Computed values

La2Cd7In2Bi9 (space group Cm) by r2SCAN meta-GGA → formation energy from the elements -0.23 eV/atom
CsSnBr<sub>3</sub> (space group Pna2<sub>1</sub>, No. 33) by r2SCAN+rVV10 → formation energy from the elements -1.36 eV/atom